Calculated properties

compound	case	theory	remark	result
OH-terminated amorphous Al₂O₃ (7.2 OH nm⁻²)	Ru atom (in a molecule with no bond to the surface; bonded to 10 C) of intact adsorbed RuCp2, surface coverage 0.90 nm⁻²	r2SCAN ΔSCF on r2SCAN+rVV10 geometries	its lab check passed, but had no case like this; one small patch, and a learned potential made the glass; the surface is metastable, as it has a lower form; its calibration, in a metal, may not carry over; less sure for a transition metal in a compound	core-level Ru 3d5/2 binding energy (from the vacuum level of the adsorbate-free surface, calibrated to one measured line) 285.25 eV
Ru(0001) slab with an ordered (2×2) overlayer of O adatoms in threefold hcp positions (¼ monolayer)	surface Ru atom (bonded to 9 Ru, and to C of the adsorbate; 1.2 Å below the adsorbate-free surface's top heavy atom) beside reacted Hf(MeCp)2Me(OMe) (split into C13H17HfO (on O) and CH3 (on Ru)), surface coverage 0.57 nm⁻²	PBEsol ΔSCF on r2SCAN+rVV10 geometries	its lab check passed, but had no case like this; other products may be lower	core-level Ru 3d5/2 binding energy (from the Fermi level, calibrated to one measured line) 279.67 eV; core-level Ru 3d5/2 binding-energy shift (relative to the substrate's own line) -0.32 eV
bare Ir(111)	Ru atom (in C7H9Ru; bonded to 5 C, and to 4 Ir of the surface) of the adsorbed product of the step Ru(EtCp)2 → Ru(EtCp)* + EtCp*, coverage 0.98 per nm²	RPBE ΔSCF on r2SCAN+rVV10 geometries	its lab check passed, but had no case like this; its calibration, in a metal, may not carry over; the product may have lower forms; less sure for a transition metal in a compound	core-level Ru 3d5/2 binding energy (from the Fermi level, calibrated to one measured line) 279.67 eV